{"formula": "InIr4Te8", "sg": "F-43m", "xc": "r²SCAN+rVV10", "partial DOS of In 5s states at EF per eV and In atom": 0.003, "partial DOS of In 5p states at EF per eV and In atom": 0.14, "partial DOS of Ir 5d states at EF per eV and Ir atom": 0.65, "partial DOS of Te 5s states at EF per eV and Te atom": 0.017, "partial DOS of Te 5p states at EF per eV and Te atom": 0.94}
{"formula": "Sc5HfCu6", "sg": "Cmmm", "xc": "r²SCAN", "partial DOS of Sc 3d states at EF per eV and Sc atom": 0.69, "partial DOS of Hf 5d states at EF per eV and Hf atom": 0.91, "partial DOS of Cu 3d states at EF per eV and Cu atom": 0.098}
{"formula": "Na3U2HfN6", "sg": "C2/m", "xc": "r²SCAN", "partial DOS of U 6d states at EF per eV and U atom": 0.002, "partial DOS of U 5f states at EF per eV and U atom": 0.70, "partial DOS of Hf 5d states at EF per eV and Hf atom": 0.016, "partial DOS of N 2p states at EF per eV and N atom": 0.007}
{"formula": "BiMn4Se8", "sg": "R-3m", "xc": "r²SCAN+rVV10", "partial DOS of Bi 6s states at EF per eV and Bi atom": 0.018, "partial DOS of Bi 6p states at EF per eV and Bi atom": 0.072, "partial DOS of Mn 3d states at EF per eV and Mn atom": 0.26, "partial DOS of Se 4p states at EF per eV and Se atom": 0.33}
{"formula": "CaMg9Pd3", "sg": "C2/m", "xc": "r²SCAN", "partial DOS of Ca 3d states at EF per eV and Ca atom": 0.70, "partial DOS of Pd 4d states at EF per eV and Pd atom": 0.12}
{"formula": "Ce2Ni21B6", "sg": "Fm-3m", "xc": "r²SCAN", "partial DOS of Ce 5d states at EF per eV and Ce atom": 0.36, "partial DOS of Ce 4f states at EF per eV and Ce atom": 0.53, "partial DOS of Ni 3d states at EF per eV and Ni atom": 0.76, "partial DOS of B 2p states at EF per eV and B atom": 0.33}
{"formula": "Mg2AlSn", "sg": "P21/m", "xc": "r²SCAN", "partial DOS of Al 3p states at EF per eV and Al atom": 0.34, "partial DOS of Sn 5s states at EF per eV and Sn atom": 0.040, "partial DOS of Sn 5p states at EF per eV and Sn atom": 0.27}
{"formula": "Hf2Zr3Zn3", "sg": "Immm", "xc": "r²SCAN", "partial DOS of Hf 5d states at EF per eV and Hf atom": 0.68, "partial DOS of Zr 4d states at EF per eV and Zr atom": 0.68, "partial DOS of Zn 3d states at EF per eV and Zn atom": 0.009}
{"formula": "Ni6AlB2", "sg": "Immm", "xc": "r²SCAN", "partial DOS of Ni 3d states at EF per eV and Ni atom": 0.46, "partial DOS of Al 3p states at EF per eV and Al atom": 0.18, "partial DOS of B 2p states at EF per eV and B atom": 0.21}
{"formula": "Mg3NiAg2In3", "sg": "P-62m", "xc": "r²SCAN", "partial DOS of Ni 3d states at EF per eV and Ni atom": 0.57, "partial DOS of Ag 4d states at EF per eV and Ag atom": 0.037, "partial DOS of In 5s states at EF per eV and In atom": 0.10, "partial DOS of In 5p states at EF per eV and In atom": 0.47}
{"formula": "Mg2CoSi2", "sg": "C2/m", "xc": "r²SCAN", "partial DOS of Co 3d states at EF per eV and Co atom": 0.66, "partial DOS of Si 3p states at EF per eV and Si atom": 0.30}
{"formula": "Sr6CaMg5", "sg": "Cmmm", "xc": "r²SCAN", "partial DOS of Sr 4d states at EF per eV and Sr atom": 1.18, "partial DOS of Ca 3d states at EF per eV and Ca atom": 0.73}